Relaxed structures from a DFT study of a Ga vacancy near the interface of HfO2 on GaN(0001)

They can include metastable forms and reference structures, such as a clean host or a free molecule. Learned potentials proposed many of the starting structures, and made any amorphous part.

A periodic cell (Ga149H8Hf72N150O146, charge -1, net moment 2 μB), relaxed in HSE06:
525
Lattice="11.037 11.47 0 -11.92 11.47 0 0.3635 -0.1144 23.3649" pbc="T T T"
N -2.531 2.595 0.084
N 2.569 3.975 0.105
N -0.504 4.72 0.15
N -6.583 6.38 0.118
N 4.894 6.382 0.115
N 1.838 7.025 0.146
N -1.228 7.87 0.096
N -10.486 10.25 0.124
N 0.994 10.252 0.117
N -5.199 11.89 0.088
N 6.279 11.889 0.093
N -2.97 14.068 0.09
N -6.14 14.84 0.083
N 5.341 14.838 0.086
N 2.13 15.443 0.117
N 1.396 18.492 0.145
N -1.67 19.341 0.105
N 0.568 1.58 0.187
N -4.48 8.633 0.209
N 6.999 8.633 0.211
N -7.311 9.343 0.219
N 4.167 9.342 0.217
N 0.13 13.058 0.198
N -0.943 16.191 0.163
N -3.471 5.633 0.273
N -2.149 10.924 0.333
N 9.329 10.921 0.341
N -3.91 17.104 0.277
N -8.257 12.446 0.356
N 3.226 12.447 0.37
Ga 4.373 4.563 0.715
Ga 0.553 8.427 0.702
Ga -2.66 9.074 0.721
Ga 3.935 16.034 0.719
Ga 0.114 19.897 0.708
Ga -3.104 20.544 0.733
Ga -0.747 2.906 0.818
Ga 1.26 5.256 0.795
Ga -1.645 6.105 0.824
Ga -5.639 10.075 0.846
Ga 5.841 10.074 0.846
Ga -8.683 10.593 0.767
Ga 2.797 10.594 0.764
Ga -3.436 12.311 0.793
Ga 8.043 12.311 0.795
Ga -1.187 14.377 0.828
Ga -4.374 15.254 0.783
Ga 7.109 15.253 0.782
Ga 0.822 16.728 0.802
Ga -2.086 17.577 0.833
Ga -4.847 6.857 0.946
Ga 3.559 7.605 0.891
Ga -6.532 13.091 0.871
Ga 4.95 13.09 0.879
Ga -9.677 13.67 0.891
Ga 1.805 13.668 0.903
Ga -5.289 18.327 0.945
Ga 3.116 19.074 0.889
Ga -11.815 11.381 0.996
Ga -0.337 11.384 0.989
N 4.442 4.567 2.711
N 0.51 8.389 2.705
N -2.6 9.133 2.722
N 4.002 16.04 2.72
N 0.069 19.858 2.712
N -3.042 20.6 2.733
N -0.802 2.998 2.786
N -3.904 3.81 2.756
N 1.354 5.311 2.753
N -1.704 6.096 2.774
N -4.815 6.851 2.849
N 3.577 7.615 2.817
N -5.654 9.972 2.799
N 5.826 9.972 2.799
N -8.75 10.664 2.76
N 2.729 10.665 2.755
N -3.453 12.228 2.759
N 8.025 12.228 2.76
N -6.544 13.006 2.803
N 4.936 13.005 2.81
N -9.654 13.724 2.826
N 1.826 13.724 2.839
N -1.245 14.469 2.797
N -4.347 15.281 2.758
N 0.914 16.783 2.766
N -2.145 17.568 2.787
N -5.255 18.321 2.848
N 3.134 19.086 2.817
N -0.378 11.411 2.886
N -0.818 22.882 2.891
Ga -2.574 2.532 3.414
Ga 2.693 4.056 3.406
Ga -0.394 4.797 3.415
Ga -3.458 5.583 3.43
Ga 4.888 6.322 3.419
Ga 1.792 7.093 3.389
Ga -1.26 7.887 3.373
Ga -4.349 8.661 3.411
Ga 7.126 8.659 3.418
Ga -7.424 9.415 3.403
Ga 4.056 9.417 3.396
Ga -10.498 10.136 3.427
Ga 0.982 10.137 3.418
Ga -2.171 10.906 3.414
Ga 9.307 10.908 3.418
Ga -5.211 11.739 3.43
Ga 6.27 11.738 3.434
Ga -8.316 12.447 3.41
Ga 3.166 12.443 3.412
Ga -3.022 14.002 3.414
Ga -6.129 14.801 3.396
Ga 5.355 14.801 3.396
Ga 2.254 15.526 3.405
Ga -0.837 16.268 3.414
Ga -3.904 17.053 3.433
Ga 4.445 17.8 3.428
Ga 1.354 18.571 3.4
Ga -1.698 19.361 3.388
Ga 0.504 1.748 3.468
Ga 0.061 13.213 3.467
N -1.271 7.875 5.339
N 0.497 1.759 5.405
N 2.707 4.061 5.353
N -0.392 4.815 5.365
N -3.47 5.586 5.38
N 4.909 6.338 5.361
N 1.808 7.101 5.353
N -4.349 8.642 5.368
N 7.123 8.639 5.376
N -7.435 9.399 5.361
N 4.042 9.404 5.351
N 0.955 10.155 5.37
N -2.154 10.918 5.37
N 9.321 10.919 5.371
N -5.219 11.703 5.372
N 6.257 11.701 5.376
N -8.321 12.455 5.359
N 3.157 12.452 5.364
N 0.054 13.224 5.407
N -3.024 13.991 5.378
N 8.457 13.991 5.375
N -6.118 14.774 5.351
N 5.36 14.773 5.351
N 2.261 15.529 5.365
N -0.832 16.282 5.378
N -3.913 17.056 5.386
N 4.465 17.817 5.374
N 1.367 18.576 5.364
N -1.709 19.35 5.358
N 0.509 21.623 5.381
Ga 3.568 7.614 5.949
Ga 2.275 2.275 5.994
Ga -0.817 3.048 6.043
Ga 4.463 4.563 5.997
Ga -1.696 6.095 6.012
Ga -4.802 6.863 6.005
Ga 6.665 6.86 6.014
Ga 0.497 8.363 5.973
Ga -2.586 9.138 6.022
Ga 8.884 9.144 6.025
Ga -5.673 9.914 5.997
Ga 5.798 9.912 6.006
Ga -8.759 10.672 5.996
Ga 2.719 10.665 5.998
Ga -0.383 11.425 5.999
Ga 11.092 11.436 5.997
Ga -3.459 12.2 6.015
Ga 8.019 12.204 6.016
Ga -6.552 12.976 5.971
Ga 4.928 12.975 5.972
Ga 1.832 13.733 5.984
Ga -1.264 14.506 6.033
Ga -4.353 15.267 6
Ga 7.132 15.268 5.995
Ga 4.031 16.036 5.991
Ga 0.931 16.797 6.008
Ga -2.146 17.569 6.012
Ga 3.136 19.093 5.997
Ga 0.048 19.847 6.017
Ga 1.374 5.325 6.067
N 2.287 2.25 7.934
N 4.482 4.553 7.941
N 3.797 7.685 7.871
N 0.305 8.539 7.89
N -5.684 9.905 7.946
N -8.766 10.664 7.942
N 11.087 11.445 7.949
N -6.538 12.953 7.911
N 4.934 12.958 7.912
N 1.833 13.736 7.93
N 7.132 15.258 7.945
N 4.039 16.035 7.933
N -0.828 3.035 8.01
N 1.363 5.262 7.95
N -1.714 6.089 7.974
N -4.811 6.864 7.965
N 6.666 6.86 7.979
N -2.6 9.149 7.981
N 8.88 9.147 7.982
N 5.792 9.909 7.959
N 2.711 10.676 7.953
N -0.388 11.455 7.955
N -3.455 12.185 7.968
N 8.015 12.184 7.968
N -1.256 14.514 8.005
N -4.344 15.258 7.953
N 0.932 16.798 7.975
N -2.151 17.566 7.975
N 3.131 19.087 7.958
N 0.037 19.846 7.975
Ga 2.688 4.077 8.55
Ga -8.306 12.461 8.536
Ga 3.172 12.473 8.544
Ga -6.128 14.732 8.542
Ga 5.358 14.738 8.533
Ga 2.28 15.516 8.546
Ga 0.529 1.754 8.582
Ga -0.338 4.865 8.631
Ga -3.481 5.58 8.578
Ga 4.897 6.306 8.633
Ga -4.367 8.652 8.628
Ga 7.112 8.651 8.637
Ga -7.442 9.4 8.59
Ga 4.031 9.436 8.639
Ga 0.95 10.208 8.603
Ga -2.129 10.918 8.64
Ga 9.347 10.923 8.635
Ga -5.234 11.678 8.582
Ga 6.244 11.684 8.589
Ga 0.084 13.223 8.597
Ga -3.034 13.967 8.581
Ga 8.447 13.968 8.58
Ga -0.832 16.313 8.638
Ga -3.923 17.053 8.586
Ga 4.458 17.818 8.591
Ga 1.371 18.587 8.605
Ga -1.733 19.347 8.642
Ga 0.492 21.649 8.561
Ga -1.323 7.845 8.673
N 2.751 4.026 10.497
N -3.513 5.577 10.526
N -7.456 9.405 10.544
N 0.925 10.184 10.523
N -5.224 11.663 10.526
N 6.244 11.658 10.533
N -8.278 12.461 10.46
N 3.19 12.468 10.467
N -6.12 14.718 10.471
N 5.362 14.714 10.459
N 2.314 15.503 10.483
N -3.955 17.051 10.534
N 0.485 21.658 10.496
N 0.558 1.751 10.56
N -0.391 4.838 10.65
N 4.839 6.351 10.59
N -1.316 7.874 10.614
N -4.378 8.669 10.578
N 7.099 8.666 10.588
N 4.002 9.394 10.582
N -2.105 10.929 10.604
N 9.368 10.926 10.599
N 0.118 13.231 10.567
N -3.032 13.948 10.551
N 8.436 13.94 10.553
N -0.823 16.323 10.647
N 4.429 17.818 10.556
N 1.349 18.582 10.588
N -1.742 19.343 10.599
Ga -4.382 15.245 11.046
Ga 7.098 15.246 11.046
Ga 2.364 2.252 11.114
Ga -0.814 3.017 11.053
Ga 4.499 4.514 11.149
Ga -4.817 6.884 11.137
Ga 6.644 6.884 11.146
Ga -8.78 10.706 11.078
Ga 2.691 10.711 11.111
Ga 1.92 13.734 11.129
Ga -1.252 14.494 11.072
Ga 4.078 15.992 11.118
Ga 1.019 16.746 11.135
Ga 0.017 19.912 11.119
Ga 1.447 5.251 11.176
Ga 0.424 8.451 11.201
Ga 11.129 11.445 11.248
Ga -3.483 12.134 11.16
Ga 7.991 12.13 11.162
Ga -6.531 12.949 11.164
Ga 4.945 12.953 11.164
Ga 3.118 19.118 11.188
Ga -1.779 6.1 11.29
N 1.709 7.091 11.31
Ga 3.517 7.644 11.271
Ga -2.621 9.153 11.338
Ga 8.867 9.151 11.334
Ga -5.717 9.931 11.258
Ga 5.761 9.927 11.283
Ga -0.349 11.449 11.268
Ga -2.229 17.586 11.294
O -0.874 2.784 12.91
H 8.852 9.241 12.889
H -2.665 9.258 12.891
O -8.966 10.981 12.867
O 2.501 11.04 12.886
O -1.317 14.275 12.923
O -4.394 15.138 12.912
O 7.067 15.148 12.915
O 4.359 15.705 12.943
O 1.614 16.746 12.946
O 2.091 5.113 13.031
O -5.082 6.897 12.979
O 6.432 6.879 12.989
O -6.542 12.715 12.967
O 4.923 12.745 12.965
O -9.401 13.771 13.012
O 2.057 13.874 13.02
O -7.1 15.691 12.971
O 0.18 20.088 12.992
O 0.331 0.079 13.118
O -2.257 6.236 13.055
O 0.525 8.728 13.087
O -5.836 9.912 13.117
O 5.693 9.934 13.143
O -0.11 11.589 13.13
O -3.608 12.084 13.081
O 7.876 12.089 13.084
O -2.647 17.707 13.071
O 2.949 19.33 13.074
O 3.468 7.952 13.188
Hf 1.576 7.051 13.722
Hf -3.097 13.937 13.897
Hf 8.383 13.952 13.886
Hf 1.095 18.522 13.895
Hf 0.716 1.94 13.966
Hf 0.261 13.412 13.991
Hf -5.025 5.108 14.083
Hf -5.462 16.554 14.082
Hf -6.339 8.04 14.179
Hf 5.203 8.032 14.226
Hf -8.015 12.287 14.154
Hf 3.478 12.305 14.181
Hf -10.26 10.205 14.332
Hf 2.908 15.825 14.337
Hf 3.384 4.373 14.399
Hf 1.238 10.191 14.361
O -0.026 6.011 14.638
O 4.739 6.046 14.639
Hf -4.609 11.092 14.6
Hf 6.895 11.105 14.613
O 4.271 17.506 14.617
O -0.476 17.464 14.697
O -2.493 4.117 15.028
Hf -2.026 6.213 14.982
O -4.674 9.022 14.984
O 6.866 9.037 15
O -2.952 15.576 15.044
Hf -2.487 17.669 15.008
O -10.076 12.258 15.147
O 1.504 3.387 15.229
O -8.411 10.468 15.184
O 3.101 10.488 15.194
O 1.453 12.316 15.172
O 1.045 14.906 15.202
O -1.012 1.862 15.36
O 2.411 5.963 15.382
O 1.462 8.289 15.441
O -1.465 13.324 15.368
O 1.981 17.395 15.43
O -6.349 11.843 15.546
O -4.188 13.182 15.488
O 7.31 13.197 15.489
O -7.931 13.966 15.47
O 3.544 14.021 15.453
O 1.006 19.761 15.478
O -4.034 6.309 15.555
O 5.147 11.877 15.553
O -4.483 17.76 15.554
O -0.151 10.2 15.805
O -5.915 15.558 15.771
O 5.595 15.574 15.776
O -0.604 21.63 15.799
O -2.949 10.75 15.87
O 8.562 10.777 15.882
O -7.192 8.39 16.108
O 4.324 8.412 16.134
O -1.789 7.965 16.21
O -2.221 19.423 16.227
Hf 0.71 4.988 16.274
Hf 0.261 16.434 16.337
Hf -3.641 8.879 16.657
Hf 7.878 8.919 16.682
Hf -1.216 11.665 16.685
Hf 10.31 11.683 16.668
Hf -5.913 13.694 16.683
Hf 5.593 13.71 16.694
O -1.491 5.286 16.827
Hf -2.082 3.166 16.875
Hf -7.291 10.398 16.863
Hf 4.214 10.414 16.866
Hf -2.548 14.629 16.893
O -1.948 16.747 16.855
Hf 2.977 7.164 16.953
Hf -9.385 13.721 17.042
Hf 2.09 13.688 17.033
Hf 2.549 18.605 17.006
Hf 0.013 8.6 17.127
O -5.252 10.158 17.161
O 6.252 10.184 17.164
Hf -0.438 20.07 17.17
O 2.473 4.385 17.303
O 4.674 5.897 17.309
O 4.222 17.345 17.318
Hf -4.781 5.472 17.404
O 1.993 15.823 17.365
Hf -5.234 16.948 17.407
O 0.723 6.609 17.487
O 0.396 12.708 17.548
O 0.287 18.081 17.513
O 0.861 1.24 17.557
O -0.084 3.666 17.617
O -4.381 14.933 17.56
O 7.122 14.931 17.563
O -0.552 15.114 17.637
O -8.366 12.004 17.72
O 3.108 12.002 17.721
O 2.062 8.916 17.843
O -4.553 7.507 17.892
O 6.96 7.517 17.884
O 1.629 20.376 17.866
O -2.118 12.934 18.039
O 9.386 12.942 18.024
O -7.488 14.313 18.109
O 3.992 14.306 18.101
O -0.846 10.206 18.181
O -1.279 21.686 18.188
O -5.794 12.397 18.344
O 5.676 12.401 18.35
O -3.274 9.583 18.672
O 8.211 9.604 18.692
Hf 3.832 4.771 18.78
Hf -1.077 5.628 18.833
O -3.051 5.801 18.804
Hf 3.4 16.208 18.795
O -3.508 17.26 18.837
O -7.061 9.865 18.864
O 4.425 9.87 18.864
Hf -1.544 17.09 18.865
O 3.06 6.74 19.043
O -1.043 7.648 19.124
O 2.63 18.191 19.075
O -1.51 19.12 19.128
Hf 0.055 2.292 19.188
Hf -5.094 10.571 19.173
Hf 6.387 10.583 19.184
Hf -0.389 13.744 19.2
O -6.05 16.334 19.24
O 5.441 16.32 19.239
O 2.123 2.812 19.311
O 1.69 14.218 19.338
O -1.396 3.741 19.644
Hf -7.555 12.637 19.604
Hf 3.907 12.631 19.613
Hf -3.551 7.59 19.705
Hf -8.62 8.926 19.724
Hf 2.857 8.917 19.697
O -1.841 15.199 19.666
Hf -3.99 19.071 19.711
Hf -1.822 10.48 19.947
Hf 9.662 10.5 19.956
O -0.054 0.581 20.299
O -0.505 12.036 20.303
O -5.034 8.913 20.433
O 6.448 8.918 20.434
O -9.138 10.688 20.401
O 2.334 10.692 20.37
O -3.547 11.645 20.437
O 7.932 11.66 20.444
O -6.187 11.548 20.741
O 5.289 11.549 20.749
O -6.35 13.988 20.691
O 5.12 13.986 20.695
O 1.35 5.147 20.791
O 0.92 16.587 20.786
O 0.908 19.36 20.849
O 3.905 4.725 20.942
O 1.361 7.907 20.853
O -2.434 8.745 20.994
O 3.471 16.18 20.951
O -2.874 20.23 21.004
O -1.418 5.907 21.069
O -7.474 7.924 21.135
O 4.011 7.925 21.117
Hf -5.755 15.892 21.142
Hf 5.724 15.89 21.146
O -1.846 17.378 21.081
O -4.58 6.464 21.175
O -5.018 17.939 21.181
O 0.205 2.86 21.29
Hf -0.633 7.83 21.289
O -0.32 9.87 21.25
O 2.521 12.945 21.328
O -8.967 12.965 21.294
O -0.241 14.316 21.304
O -3.98 14.898 21.286
O 7.499 14.897 21.28
Hf -1.081 19.312 21.304
O -0.758 21.353 21.256
Hf 2.149 3.364 21.413
Hf 2.642 6.455 21.443
Hf 1.704 14.809 21.433
Hf 2.198 17.91 21.433
Hf -4.81 12.822 21.504
Hf 6.664 12.828 21.513
Hf -10.477 11.429 21.622
Hf 1.006 11.407 21.612
Hf -1.473 3.94 21.672
Hf -1.914 15.403 21.689
Hf -5.69 8.023 22.061
Hf 5.786 8.024 22.059
H -3.211 5.754 22.648
H -1.679 10.809 22.689
H 9.8 10.801 22.697
H -7.94 12.436 22.704
H 3.536 12.441 22.718
H -3.649 17.226 22.652
